Within PBE0@PBE, Cd8 S3 Se4 Te1 [R3m] is found to have a calculated E<sub>g</sub> of 2.02 eV.